Simulation summary

La on Hf's site next to interstitial H in monoclinic HfO2 (space group P21/c) (in its lowest form at each charge) was studied in DFT (r2SCAN) (remark: not checked against measurements), where its relaxation volume ΔV_rel of the 0 charge state equals 13.9 Å^3, its biaxial strain coefficient of the formation energy, (001) plane, tensile strain positive, charge state q = 0 equals -305 meV/% and its dE_f/dε (uniaxial stress ∥ [100], tensile ε > 0, q = 0) equals -88 meV/%.

A Sn–vacancy defect pair (Sn_Si–v_O) in quartz (silica) (space group P3221) (energetically preferred configuration in each charge state) was studied in DD-r2SCAN (remark: not checked against measurements), where its relaxation volume ΔV_rel of the 0 charge state equals 3.5 Å^3, its biaxial strain coefficient of the formation energy, (001) plane, tensile strain positive, charge state q = 0 equals -9 meV/%, its strain derivative of the defect formation energy for uniaxial stress along [100] (tensile strain positive), charge state 0, minimum over defect orientations equals -13 meV/% and its strain derivative of the defect formation energy for uniaxial stress along [100] (tensile strain positive), charge state 0, maximum over defect orientations equals 0 meV/%.